DFT results

CaScMg6 (No. 187), (10-11) surface, terminated by 2 Mg, with 2 Mg and CaMg beneath by r²SCAN => E_vac − E_F 3.5 eV